DFT results

## gaseous ZrCl2I, name: dichloroiodozirconium
PBE0-D3(BJ)//ωB97X-D3(BJ) results
remark: not checked against measurements; a ground state's spin is unsure; probably a little low, as the bonds to iodine come out too short
anion vertical detachment energy: 1.80 eV

## parallel bilayer of GaSe-type AlS on H-MoTe2 in AbA BccB stacking, sites lettered from the bottom, anions in capitals, strained to a common lattice
r2SCAN+rVV10 results
remark: not checked against measurements
valence band maximum relative to the vacuum above (at K): -5.015 eV
share of the valence band maximum on layer 1 from the bottom: 100 %
share of the valence band maximum on layer 2 from the bottom: 0.00 %
conduction band minimum relative to the vacuum above (at M): -4.068 eV
share of the conduction band minimum on layer 1 from the bottom: 3 %
share of the conduction band minimum on layer 2 from the bottom: 97 %

## gas-phase dissociative ionization e⁻ + GeMe(OH)3 → Ge(OH)3 + CH3⁺ + 2 e⁻
r2SCAN-D4//ωB97X-D3(BJ) results
remark: not checked against measurements
thermochemical threshold energy at 0 K: 13.32 eV

## third transition state in the aqueous cleavage of the Si-Si bond of SiHF2-SiH3 (a cluster model of silicon) by OH⁻, 3 further explicit waters, etchant at 1 mol/L, associative path; at this point: 2 H transfers
ωB97M-V/SMD//B3LYP-D4 results
intrinsic atomic orbital charge on the central Si: 1.77 e
intrinsic atomic orbital charge on the leaving Si: -0.26 e